DFT results

Task: estimate the r2SCAN result for the (10-10) surface plane of hexagonal Laves phase HfAl<sub>2</sub> (4.5 Å thick layer).
Answer: work function 3.89 eV

Q: What does PBEsol give for the (110) surface plane of orthorhombic CoNi<sub>2</sub>Cu (Pmm2) (4.0 Å thick layer)?
A: The work function is 5.12 eV.

Q: What does r2SCAN+SOC give for the (001) surface plane of tetragonal tungsten disilicide (3.9 Å thick layer)?
A: The work function is 4.56 eV.
In the lab, WSi2 (I4/mmm) shows a work function of 4.7 eV (300 K).

Task: estimate the r2SCAN result for a (001) film of Co (about 10 Å thick).
Answer: work function 4.42 eV

Q: What does PBEsol give for the neutral point defect W<sub>Te</sub> in a sheet of WSeTe (cell size N<sub>atoms</sub> = 36) (remark: doubtful)?
A: The work function is 4.34 eV.

Task: estimate the PBEsol result for the (100) surface plane of tetragonal SrCu<sub>2</sub>Sb<sub>2</sub> (P4/nmm) (9.0 Å thick layer).
Answer: work function 4.06 eV

Q: What does RPBE give for the (001) surface plane of rock-salt zirconium monocarbide (11.8 Å thick layer)?
A: The work function is 3.91 eV.
In the lab, ZrC (Fm-3m) shows a work function of 3.94 eV (thermionic emission).

Q: What does r2SCAN give for the (010) surface plane of monoclinic W<sub>2</sub>MoGe<sub>2</sub>Si<sub>4</sub> (C2/m) (9.1 Å thick layer)?
A: The work function is 4.39 eV.

Q: What does LDA give for the (110) surface of beta-Hg (I4/mmm) (13.4 Å film)?
A: The work function is 3.46 eV.
Experiment gives Hg (solid, R-3m) a work function of 4.43 eV (polycrystal, 173 K).

Task: estimate the PBE result for the (10-10) surface plane of hexagonal iron germanide (7.2 Å thick layer).
Answer: work function 4.49 eV

Q: What does WC give for the (110) surface plane of L10 NiCu (10.5 Å thick layer)?
A: The work function is 4.86 eV.

Q: What does r2SCAN+rVV10 give for the (100) surface plane of monoclinic NbMoAs<sub>4</sub> (C2/m) (4.2 Å thick layer)?
A: The work function is 4.36 eV.